First-principles data

Within r²SCAN, rhombohedral In2GeS in R-3m (on the lattice of In2SiS) is found to have a density of states N(E) averaged over approximately EF ± 0.2 eV of 0.375 states/eV per atom and a Fermi-surface average of vF of 8.343 10⁵ m/s.